Calculated properties

(Ca, Hf) co-substituted perovskite SrTiO3 (1 Ca on Sr sites and 1 Hf on Ti sites per 8 formula units) (one quasirandom arrangement, vanishing stress tensor, sp. gr. P1, pseudocubic directions labeled so that a ≤ b ≤ c) was studied in PBEsol (remark: not checked against measurements; the perovskite cell's tilts and polarity may come from its cation order; omits the quantum motion that keeps real SrTiO3 non-polar; includes local shifts around the defects), where its mean polar displacement of Ti along a equals 0.069 Å, its mean polar displacement of Ti along b equals 0.052 Å and its mean polar displacement of Ti along c equals 0.082 Å.

Within r2SCAN+rVV10, the perovskite phase of PbTiO3 (coherently strained (110) film, biaxial ε∥ = +2%, P1 symmetry, referred to pseudocubic axes with b ≥ a) (remark: not checked against measurements) is found to have a mean polar displacement of Ti along a of 0.035 Å, a mean polar displacement of Ti along b of 0.303 Å and a mean polar displacement of Ti along c of 0.151 Å.

Within PBEsol, rutile-type TiO2 with 1 Y and 1 Sb substituted on the Ti sublattice per 16-formula-unit cell (lowest-energy arrangement identified, zero stress, space group Cm (No. 8), axes of the ideal rutile cell with a ≤ b) (remark: not checked against measurements; the rutile cell can't hold a distortion that may lower it; functionals disagree on how polar it is; undoped rutile TiO2 comes out much too soft; includes local shifts around the defects) is found to have a mean polar displacement of Ti along a of 0.003 Å, a mean polar displacement of Ti along b of 0.003 Å and a mean polar displacement of Ti along c of 0.067 Å.

anatase TiO2 with 1 Ga for Ti and 1 V for Ti in 16 formula units (lowest arrangement found, stress-free, space group P1, the ideal anatase cell's axes a ≤ b) was studied in r2SCAN+rVV10 (remark: not checked against measurements; includes local shifts around the defects), where its mean polar displacement of Ti along a equals 0.006 Å, its mean polar displacement of Ti along b equals 0.003 Å and its mean polar displacement of Ti along c equals 0.001 Å.